DFT results

Formula & Symmetry & Method & Remark & Formation enthalpy [eV per atom] \\
\hline
LaSc$_2$Si$_3$ & P4/mmm, #123 & LDA & - & -0.6 \\
In$_2$SnO$_5$ & Cmcm, #63 & HSE & doubtful: it includes the strain energy of another functional's geometry & -1.6 \\